[r²SCAN+rVV10] GaN(0001), with three F for every four top Ga atoms, top Ga atom (originally bonded to 3 N and 3 F) carrying 3 Cl (the surface has 3 F fewer), 1.40 nm² cell (remark: a state may be metastable; the polar slab has an unscreened field): Bader charge of the Ga atom = 1.70 e, total Bader charge of the ligands = -1.76 e, outward displacement of the Ga atom = -0.11 Å, length of the Ga atom's shortest bond to the surface = 1.93 Å, number of the Ga atom's remaining bonds to the surface = 3